First-principles data

Q: What does PBE give for BaAl2HfO6 in P4/mmm?
A: The electron effective mass m* is 0.55 m0.

Task: estimate the mBJ result for KCa4AsO3 in P-6m2.
Answer: electron effective mass m* 0.72 m0

Q: What does PBEsol give for cubic AgF6InRb2 in Fm-3m?
A: The electron effective mass m* is 0.45 m0.

Q: What does LDA give for rhombohedral Al4AsGaP4 in R3m (external pressure of 4 GPa)?
A: The electron effective mass m* is 0.32 m0.

Q: What does PBE+D3(BJ) give for a sheet of Bi2Te3?
A: The electron effective mass m* is 0.09 m0.

Q: What does mBJ give for orthorhombic O6Pb2ScTa in Pmm2 (under uniaxial strain of -3% in the [100] direction)?
A: The electron effective mass m* is 0.40 m0.

Task: estimate the PBE result for orthorhombic CdP4Zn in F222.
Answer: electron effective mass m* 0.30 m0

Q: What does PBE give for orthorhombic AgBiK2 in Cmcm (uniaxial [100] strain of +1.5%, laterally clamped)?
A: The electron effective mass m* is 0.16 m0.

Q: What does r2SCAN+rVV10 give for orthorhombic Nb2Pd3S8 in Pbam (lattice parameters set to Pd3Nb2Se8 values) (remark: doubtful: a control may not isolate what it is meant to, or may not be quite as described)?
A: The electron effective mass m* is 0.79 m0.

Task: estimate the rev-vdW-DF2 result for trigonal AlAsGaSb in P3m1 (ε_biax = -2% in the (0001) plane).
Answer: electron effective mass m* 0.30 m0

Task: estimate the SCAN result for rhombohedral GaInO6Sc2 in R3.
Answer: electron effective mass m* 0.42 m0

Q: What does mBJ give for tetragonal LaLuMgO4 in I4mm?
A: The electron effective mass m* is 1.43 m0.

Q: What does GFN1-xTB (tight binding) give for orthorhombic AlB7N8 in Cmm2 (remark: doubtful)?
A: The electron effective mass m* is 1.20 m0.

Q: What does PBE give for PbLa2ZrO6 in P21/c?
A: The electron effective mass m* is 0.72 m0.

Task: estimate the PBEsol result for tetragonal HfO8Zr3 in P-4m2 (ε_biax = -1% in the (001) plane).
Answer: electron effective mass m* 0.84 m0

Q: What does LDA give for hexagonal GaInO3 (ε_biax = -1.5% in the (11-20) plane)?
A: The electron effective mass m* is 0.21 m0.